Calculated properties

| Compound | Space group | System | Method | Result |
|---|---|---|---|---|
| ScPd5In2 | I4/mmm, #139 | - | r2SCAN | lattice constant a 4.185 Å; lattice constant c 15.14 Å |
| Sn2SSe3 | P1 | P substituting for Se (site 5 of 6), 1 in 12 | r2SCAN+D3(BJ) | lattice constant a 3.810 Å; lattice constant b 6.591 Å; lattice constant c 12.38 Å; mean distance from the doped site to its 3 nearest neighbours 2.593 Å; change in volume per atom -3.135 % |
| HfTaS2Se2 | P3m1, #156 | P-for-S substitution (next to 3 Hf), 1 out of 8 | r2SCAN+D3(BJ) | lattice constant a 3.551 Å; lattice constant c 12.02 Å; mean distance from the doped site to its 3 nearest neighbours 2.514 Å; change in volume per atom -1.253 % |
| Ga7AlAs8 | Fmm2 | - | r2SCAN | lattice constant a 8.018 Å; lattice constant b 16.03 Å; lattice constant c 11.33 Å |
| Cd4HgZn2S7 | Cm, #8 | Sb-for-S substitution (site 3 of 7), 1 out of 21 | r2SCAN | lattice constant a 13.43 Å; lattice constant b 4.083 Å; lattice constant c 12.35 Å; mean distance from the doped site to its 4 nearest neighbours 2.695 Å; change in volume per atom 1.748 % |
| monoclinic indium orthovanadate | C2/m, #12 | Pb-for-In substitution (site 1 of 2), 1 out of 4 | HSE06 | lattice constant a 10.29 Å; lattice constant b 9.667 Å; lattice constant c 7.077 Å; mean distance from the doped site to its 6 nearest neighbours 2.299 Å; change in volume per atom 3.377 % |
| MnRhNiGa | F-43m, #216 | - | r2SCAN | lattice constant a 5.922 Å; density 9.155 g/cm³; mean distance to the nearest neighbour 2.564 Å; shortest distance between two atoms 2.564 Å |
| GeAs2Te4 | R-3m, #166 | Lu-for-Te substitution (3-fold site), 1 out of 16 | r2SCAN+rVV10 | lattice constant a 4.080 Å; lattice constant c 39.91 Å; mean distance from the doped site to its 3 nearest neighbours 2.979 Å; change in volume per atom -1.294 % |